DFT results

* Cs2TiF2Cl4 [No. 12]: PBEsol optical transition energy (median) 8.510 eV